Computed values

Br₂ on the hydroxylated (1̄11) facet of monoclinic-phase HfO₂ bearing both terminal (2.3 nm⁻²) and bridging (2.3 nm⁻²) OH (molecular adsorption, coverage 0.76 nm⁻²) was studied in r2SCAN+rVV10, where its distortion energy of the surface on adsorption equals 0.18 eV, its E_def(adsorbate) equals 0.07 eV, its interaction energy of the strained adsorbate and surface in the distortion/interaction analysis equals -1.18 eV, its non-local dispersion part of the adsorption energy equals -0.26 eV, its zero-point energy change upon adsorption (ΔZPE) equals 0.02 eV and its highest harmonic wavenumber of the adsorbate equals 258 cm⁻¹. A self-supporting film (orientation (110), thickness 0.23 nm) of MoSi₂ (space group I4/mmm) (1-atom-thick layer) was studied in r²SCAN (remark: magnetic here, unlike the bulk, perhaps spuriously), where its largest local magnetic moment on any atom equals 1.94 μ_B, its minimum local magnetic moment (negative if antiparallel to the largest) equals -0.07 μ_B and its sum of local magnetic moments per 3-atom cell equals 1.80 μ_B.